* GaAl3 [Cmmm]: DFT (PBEsol) formation energy 0.01 eV per atom
* Zn3Al2S6 [R3]: DFT (LDA) (remark: doubtful: it includes the strain energy of another functional's geometry) formation energy -1.01 eV per atom
* Sc6InN7 [R-3m]: PET-OMAD-S+D3(BJ) (machine-learned potential) formation energy -1.90 eV per atom
* B1 NbC: DFT (PBEsol) formation energy -0.64 eV per atom; vs expt.: formation enthalpy -138 kJ/mol (298 K)